{"compound": "Ta5N3", "space_group": "Pca21", "method": "DFT-r2SCAN", "ΔE_f [eV/atom]": -1.05}
{"compound": "BeZn4O5", "space_group": "No. 36", "method": "DFT-r2SCAN", "computed min. direct gap [eV]": 2.00}
{"compound": "Ti2WCo9", "space_group": "P-3m1", "system": "double counting: fixed, bands: r2scan, kelvin: 600", "method": "r2SCAN+DMFT at 600 K with a fixed double counting, paramagnetic", "E_g (DMFT, paramagnetic) [eV]": 0.0, "DMFT mass enhancement": 1.40, "largest long-lived local moment along one axis in paramagnetic DMFT [μ_B]": 0.17, "largest instantaneous local magnetic moment along one axis from DMFT [μ_B]": 1.58}
{"compound": "CuFe2O4", "space_group": "Imma", "method": "r2SCAN+U", "computed min. direct gap [eV]": 1.66}
{"compound": "CaMn3Ge", "space_group": "Pm", "method": "DFT-r2SCAN", "computed E_g [eV]": 0.00}
{"compound": "HfCu3O5", "space_group": "No. 14", "method": "DFT-r2SCAN", "total magnetic moment per atom [μB per atom]": 0.00}
{"compound": "TlFeO4C", "space_group": "No. 176", "method": "r2SCAN+U", "total magnetic moment per atom [μB per atom]": 0.00}
{"compound": "Fe3YSi2", "space_group": "No. 194", "method": "DFT-r2SCAN", "shear modulus [GPa]": 78, "Young's modulus (Y) [GPa]": 194}